Computed values

crystal; space group; functional; result
ordered Hf0.25Zr0.75Sb; #146; r2SCAN; DOS at E_F with SOC 0.42 per eV per atom
UAl; #51; r2SCAN; DOS at E_F with SOC 1.19 per eV per atom
NiRh5Pt4; #123; r2SCAN; "DOS at E_F with SOC 1.38 per eV per atom; atomization energy per atom with SOC 5.16 eV atom⁻¹"
La8SiBi5; #82; r2SCAN+rVV10; DOS at E_F with SOC 0.79 per eV per atom
Sr3In6Sn5; #59; r2SCAN; DOS at E_F with SOC 0.35 per eV per atom
LaIr2Al3; C2/m; r2SCAN; "DOS at E_F with SOC 0.47 per eV per atom; atomization energy per atom with SOC 5.45 eV atom⁻¹"
CaAg2Sn2; #12; r2SCAN; DOS at E_F with SOC 0.34 per eV per atom
SbP; C2/m; r2SCAN+rVV10; DOS at E_F with SOC 0.16 per eV per atom
HfTiNiRh; F-43m; r2SCAN; "DOS at E_F with SOC 1.01 per eV per atom; atomization energy per atom with SOC 5.69 eV atom⁻¹"
Ba6IrO; #162; r2SCAN+rVV10; DOS at E_F with SOC 0.76 per eV per atom
YbAgGe; #189; r2SCAN; DOS at E_F with SOC 2.12 per eV per atom
Zr2PtAl; #38; r2SCAN; "DOS at E_F with SOC 0.90 per eV per atom; atomization energy per atom with SOC 5.78 eV atom⁻¹"
HfZr2TiN; P4/mmm; r2SCAN; "DOS at E_F with SOC 1.01 per eV per atom; atomization energy per atom with SOC 6.11 eV atom⁻¹"
Zr6VBi2; P-62m; r2SCAN; DOS at E_F with SOC 0.71 per eV per atom
Mg4RhPt3; #123; r2SCAN; "DOS at E_F with SOC 0.28 per eV per atom; atomization energy per atom with SOC 4.21 eV atom⁻¹"
Ba2YbIrO6; #225; r2SCAN; DOS at E_F with SOC 0.30 per eV per atom